DFT results

When the etch step (*O)TiF3 + H2O(g) → *OH + TiF3(OH)(g) (H2O breaking the last Ti-O back bond; once the site has reacted with 2 HF; Ti in place of the reacting Si atom; the site also has a dative bond to *OH) on α-cristobalite SiO2(101) with 4.9 single silanols per nm² (1.63 nm² cell) is calculated with r2SCAN+rVV10 (remark: this method missed its lab check on barriers; a higher saddle may lie on the way; the saddle covers only a later part of the step; the saddle covers only part of the step), the reverse energy barrier ΔE‡ relative to an intermediate is 0.81 eV.
We ran r2SCAN+rVV10 on the etch step (*N)3Si(NH2) + HF(g) → (*N)2SiF(NH2) + *NH (HF breaking the Si-N back bond, with a neighbouring group of the surface as the proton's relay) on amorphous Si3N4 slab bearing 4.3 NH2 and 4.3 NH per square nanometer of surface (initial coordination shell of the reacting Si: 4 N at 1.72, 1.75, 1.77 and 1.77 Å, scissile bond 1.77 Å, supercell area 1.16 nm²) (remark: this method missed its lab check on barriers; a barrierless path may exist; a higher saddle may lie on the way; its edge-sharing tetrahedra may be unusually reactive; one patch of a glass that a learned potential made; one site of one small amorphous model; the saddle covers only a later part of the step; the saddle covers only part of the step; the surface is metastable, as it has a lower form) and found that its reverse activation energy is 2.32 eV.
We ran rev-vdW-DF2//r2SCAN+rVV10 on the etch step (*Ge)GeF3 + H2O(g) → *GeH + GeF3(OH)(g) (H2O breaking the last Ge-Ge back bond; once the site has reacted with 2 F2) on Ge(110) with a single fluorine atom chemisorbed on each first-layer germanium atom (lateral cell size: 1.36 nm²) (remark: r2SCAN+rVV10 missed its lab check on barriers; a higher saddle may lie on the way; may include the relief of strain in an etched pit; other bonds change too; the saddle covers only a later part of the step; the saddle covers only part of the step) and found that its energy barrier for the back reaction from the adsorbed product complex is 0.79 eV.